At the LAK level, Zr incorporated on the Pa sublattice (Zr$_\text{Pa}$) in Pa$_3$Sb$_4$ in I$\bar{4}$3d (8.33% Zr-doped) shows a near-Fermi-level density of states (DOS, window half-width ≈ 0.4 eV) of 2.089 states/eV per atom.

At the PBEsol level, Ni3Cu3Sn2 in P-6m2 shows a near-Fermi-level density of states (DOS, window half-width ≈ 0.4 eV) of 0.522 states/eV per atom.

At the LAK level, Au3Cu5Sn8 in P2/m shows a near-Fermi-level density of states (DOS, window half-width ≈ 0.4 eV) of 0.317 states/eV per atom.

At the r²SCAN level, neutral Si on the Ni site (Si$_\text{Ni}$) (site 3 of 3) in Ni$_3$PtSi$_4$ in Pm (32-atom supercell) shows a near-Fermi-level density of states (DOS, window half-width ≈ 0.4 eV) of 0.297 states/eV per atom.

At the WC level, Hf$_2$CN in P4/mmm shows a near-Fermi-level density of states (DOS, window half-width ≈ 0.4 eV) of 0.220 states/eV per atom, a Hill shear modulus of 201.8 GPa, a Young's modulus E in the Hill approximation of 486.5 GPa, an enthalpy of mixing ΔH$_{mix}$ from the Fm$\bar{3}$m end members HfN and HfC of -63.64 meV/atom, a ν$_{VRH}$ of 0.205 and a polycrystalline longitudinal sound velocity of 6.377 km s⁻¹.

At the PBE level, Sn incorporated on the Zn sublattice (Sn$_\text{Zn}$) in Al$_5$Zn$_2$ in C2/m (biaxial ε$_∥$ = +1.5% in (001) ({311} in cubic indices), 1/10 substitution) shows a near-Fermi-level density of states (DOS, window half-width ≈ 0.4 eV) of 0.369 states/eV per atom.

According to PBEsol, Zr$_2$CN in P4/mmm has a near-Fermi-level density of states (DOS, window half-width ≈ 0.4 eV) of 0.255 states/eV per atom and an enthalpy of mixing ΔH$_{mix}$ from the Fm$\bar{3}$m end members ZrN and ZrC of -44.66 meV/atom.

At the PBEsol level, a neutral missing Mo atom (V$_\text{Mo}$) in PtIrMo$_6$ in Pm$\bar{3}$ (32-atom supercell) shows a near-Fermi-level density of states (DOS, window half-width ≈ 0.4 eV) of 1.032 states/eV per atom.

At the optB88-vdW level, a neutral missing Cd atom (V$_\text{Cd}$) in Al$_4$Cd in R$\bar{3}$m (35-atom supercell) shows a near-Fermi-level density of states (DOS, window half-width ≈ 0.4 eV) of 0.371 states/eV per atom.

At the r²SCAN level, ordered LiAgSnSb$_{1.5}$As$_{0.5}$ in Fmm2 shows a near-Fermi-level density of states (DOS, window half-width ≈ 0.4 eV) of 0.174 states/eV per atom.

At the PBE level, Mn substituting for Ni in 1T-NiTe2 in P-3m1 (1 in 9) shows a near-Fermi-level density of states (DOS, window half-width ≈ 0.4 eV) of 0.551 states/eV per atom, a spin polarization around the Fermi energy of -5.97 %, a total magnetization of the cell of 2.853 μ_B and a maximum atom-resolved spin moment of 2.764 μ_B.

At the r²SCAN level, Ni$_4$Pd$_4$CoFe$_3$ in Pmm2 shows a near-Fermi-level density of states (DOS, window half-width ≈ 0.4 eV) of 0.594 states/eV per atom, a spin polarization around the Fermi energy of -56.31 % and a maximum atom-resolved spin moment of 3.407 μ_B.

At the WC level, TiCrO4 in Pmn21 shows a near-Fermi-level density of states (DOS, window half-width ≈ 0.4 eV) of 0.181 states/eV per atom, a spin polarization around the Fermi energy of 99.94 % and a maximum atom-resolved spin moment of 1.954 μ_B.

At the r2SCAN+D3(BJ) level, ordered Hf$_{0.5}$Ti$_{0.5}$SnS$_{2.5}$Se$_{1.5}$ in Pm shows a near-Fermi-level density of states (DOS, window half-width ≈ 0.4 eV) of 0.171 states/eV per atom and an enthalpy of mixing ΔH$_{mix}$ from the Pm end members Ti$_2$Sn$_2$S$_5$Se$_3$ and Hf$_2$Sn$_2$S$_5$Se$_3$ of -2.760 meV/atom.

According to r²SCAN, Ta$_6$ZrC$_7$ in C2/m has a near-Fermi-level density of states (DOS, window half-width ≈ 0.4 eV) of 0.290 states/eV per atom.

At the PBE level, Zr incorporated on the Nb sublattice (Zr$_\text{Nb}$) in Cr3Si-type AlNb$_3$ (8.33% Zr-doped) (remark: doubtful: the average over energy may be far from the value at the Fermi level itself, and can even change the other way) shows a near-Fermi-level density of states (DOS, window half-width ≈ 0.4 eV) of 1.288 states/eV per atom.